WNbS2Se2 in P-6m2, neutral Se vacancy defect (VSe), 24-atom host supercell, chemical potentials taken from the elemental phases
functional: PBE
remark: doubtful: it includes the strain energy of another functional's geometry
formation energy E_f: 1.8 eV

barium scandium tantalum oxide (Ba2ScTaO6) in P4/mmm, neutral Cu interstitial defect (Cu_i), 30-atom host supercell, chemical potentials taken from the elemental phases
functional: PBE
remark: doubtful
formation energy E_f: 4.6 eV

EuO in Fm-3m, neutral O vacancy, 32-atom cell, O-rich
functional: PBEsol
formation energy E_f: 6.5 eV

MgZnO2 in P3m1, neutral Mg vacancy (site 3 of 3), 36-atom cell, from the pure elements
functional: MACE-MPA-0 (machine-learned potential)
formation energy E_f: 7.1 eV

Si2GeSn in P3m1, neutral H interstitial defect (H_i), 32-atom host supercell, chemical potentials taken from the elemental phases
functional: TPSS
remark: doubtful: it includes the strain energy of another functional's geometry
formation energy E_f: 0.8 eV

SnSi4C5 in R3m, neutral Sn-on-Si antisite defect (SnSi) (site 3 of 4), 30-atom host supercell, chemical potentials taken from the elemental phases
functional: r2SCAN
formation energy E_f: 2.4 eV

cesium lead bromide (CsPb2Br5) in I4/mcm, neutral Br vacancy defect (VBr) (4-fold site), 32-atom host supercell, chemical potentials taken from the elemental phases
functional: PET-MAD-S 1.6+D3(BJ) (machine-learned potential)
formation energy E_f: 3.0 eV

zinc-blende InAs in F-43m, neutral As interstitial, 32-atom cell, As-rich
functional: r2SCAN
remark: doubtful: it includes the strain energy of another functional's geometry
formation energy E_f: 3.0 eV

hafnium zirconium nitride (Hf3ZrN4) in P4/mmm, neutral Zr vacancy defect (VZr), 32-atom host supercell, chemical potentials taken from the elemental phases
functional: PBE
formation energy E_f: 2.2 eV

rubidium gold selenide (RbAuSe) in Cmcm, neutral Au-on-Se antisite defect (AuSe), +1.6% biaxial (100) strain, 24-atom supercell, elemental reference states
functional: SevenNet-0 (machine-learned potential)
formation energy E_f: 1.9 eV

GaAlP2 in R3m, neutral Ga vacancy, 28-atom cell, from the pure elements
functional: WC
remark: doubtful: it includes the strain energy of another functional's geometry
formation energy E_f: 4.5 eV

ruthenium palladium silicide (RuPdSi4) in R-3m, neutral native Pd interstitial (Pd_i), 24-atom host supercell, chemical potentials taken from the elemental phases
functional: PET-OMAD-S (machine-learned potential)
remark: doubtful: it relaxed to a cell whose proportions differ from the given one's by over 8%
formation energy E_f: -0.4 eV

tantalum niobium phosphide (TaNbP2) in Cm, neutral H interstitial defect (H_i), 24-atom host supercell, chemical potentials taken from the elemental phases
functional: r2SCAN
formation energy E_f: 0.0 eV

trigonal Se, neutral H interstitial defect (H_i), +3% biaxial (0001) strain, 27-atom supercell, elemental reference states
functional: rev-vdW-DF2
formation energy E_f: 0.9 eV

face-centered cubic Au, neutral native Au interstitial (Au_i), 27-atom host supercell, chemical potentials taken from the elemental phases
functional: PBE
remark: doubtful: it includes the strain energy of another functional's geometry
formation energy E_f: 8.7 eV

Ba2SbI in P3m1, neutral Sb-on-I antisite, 36-atom cell, from the pure elements
functional: PBEsol
formation energy E_f: 3.9 eV